With SOGGA, we obtain for Au2GeSiS4 (Fmm2) (remark: doubtful: it includes the strain energy of another functional's geometry) a formation energy per atom of -0.17 eV atom⁻¹. Calculations on MgPb2Br5Cl (Cm) with r²SCAN+D3(BJ) (remark: doubtful: it includes the strain energy of another functional's geometry) yield a formation energy per atom of -1.49 eV atom⁻¹. Calculations on AuTlBr4 (C2/m) with SCAN (remark: doubtful: it includes the strain energy of another functional's geometry) yield a formation energy per atom of -0.62 eV atom⁻¹. With DFT-PBEsol, we obtain for ordered Hf0.5Zr0.5N (P-3m1) a formation energy per atom of -1.87 eV atom⁻¹. With DFT-PBEsol, we obtain for LaZr5Al4 (P4/mmm) a formation energy per atom of -0.32 eV atom⁻¹. Calculations on Ba2SbAsO6 (Fm-3m) with r²SCAN+rVV10 yield a formation energy per atom of -2.18 eV atom⁻¹. With DFT-r2SCAN, we obtain for NaLi3Sr2O4 (Cm) a formation energy per atom of -2.21 eV atom⁻¹. Calculations on CuTaAl6 (P4/mmm) with PET-MAD-S 1.6 (machine-learned potential) yield a formation energy per atom of -0.15 eV atom⁻¹. Calculations on TaCu (Pnma) with PET-OMat-S (machine-learned potential) yield a formation energy per atom of 0.19 eV atom⁻¹. With PET-MAD-S 1.6+D3(BJ) (machine-learned potential), we obtain for LiTaN2 (I-42d) a formation energy per atom of -1.22 eV atom⁻¹. Calculations on Ta3Nb2Au (P4/mmm) with MS0 yield a formation energy per atom of -0.08 eV atom⁻¹. Calculations on Ta3Be2 (P4/mbm) with DFT-r2SCAN (remark: doubtful: it includes the strain energy of another functional's geometry) yield a formation energy per atom of -0.20 eV atom⁻¹. Calculations on Mg2CdZn3O6 (P3m1) with MS1 (remark: doubtful: it includes the strain energy of another functional's geometry) yield a formation energy per atom of -1.75 eV atom⁻¹. Calculations on Li2CuVS3Se (Cm) with DFT-r2SCAN yield a formation energy per atom of -1.06 eV atom⁻¹. With r²SCAN+D3(BJ), we obtain for PbZn3S2Se2 (Cmm2) (remark: doubtful: it includes the strain energy of another functional's geometry) a formation energy per atom of -0.72 eV atom⁻¹. Calculations on CsNa2P (Pmmn) with DFT-PBEsol yield a formation energy per atom of -0.29 eV atom⁻¹.